Task: estimate the DFT (r2SCAN) result for Ni₂LaSi₂ (space group I4/mmm, no. 139).
Answer: formation energy -0.78 eV per atom

Task: estimate the r2SCAN+rVV10 result for MoNbAgO₆ (space group Pnma, no. 62).
Answer: calculated least direct gap 2.00 eV

Task: estimate the DFT (r2SCAN) result for Pt₂NiCo₅ (space group Amm2, no. 38).
Answer: density 12.87 g/cm³, energy above competing phases 0 meV/atom, cohesive energy 5.07 eV/atom and states at Fermi level 0.60 per eV per atom

Q: What does r2SCAN+rVV10 give for HgCuPS₄ (space group Pc, no. 7)?
A: The formation energy is -0.31 eV per atom.

Q: What does DFT-PBE give for BeMgF₄ (space group Pmn2₁, no. 31)?
A: The formation energy is -3.33 eV per atom.

Task: estimate the r2SCAN+rVV10 result for ordered Cs₀.₅Li₀.₅LuSe₂ (space group R3̄m, no. 166).
Answer: net magnetic moment 0.00 μB per atom

Q: What does hybrid DFT (HSE06) give for ZnRb₃P₂H (space group Cm, no. 8)?
A: The calculated least direct gap is 2.10 eV.

Q: What does r2SCAN+rVV10 give for CoBaN (space group P4/mmm, no. 123)?
A: The volume is 19.5 Å³ per atom.

Q: What does r2SCAN+rVV10 give for V₃Mn₃Ni₂O₁₂ (space group P1, no. 1)?
A: The largest atomic moment is 3.73 μB, the magnetisation is 0.71 T, the size of the spin polarisation at Fermi level is 100 % and the lead of parallel spins over the best other order is -35 meV per magnetic atom.

Task: estimate the DFT (r2SCAN) result for SnSc₃N (space group Pm3̄m, no. 221).
Answer: density 5.06 g/cm³, cohesive energy 5.32 eV/atom and states at Fermi level 0.57 per eV per atom

Q: What does r2SCAN+rVV10 give for ThPb₂O₄ (space group I4/mmm, no. 139)?
A: The shear modulus is 36 GPa and the Young's modulus is 88 GPa.

Task: estimate the DFT-PBE result for PtIrFeMn (space group P4mm, no. 99).
Answer: net magnetic moment 0.00 μB per atom